First-principles data

We ran r2SCAN+rVV10 on the reaction Ti-O + CH3OH → Ti-OCH3 + H-O of one molecule with one Ti-O bond in TiO2 in the amorphous state (attack on Ti bonded to 6 O, cleaving one typical 1.96 Å bond to O that links 3 Ti, at 99° and 102° to that bond) (remark: this method missed its lab check on reaction energies; a learned potential made the glass; other bonds change too; the search is unsure in glasses with a metal; the attacked bond doesn't fully break) and found that its reaction energy relative to the gas-phase molecule and the pristine glass (negative = exothermic) is 2.48 eV.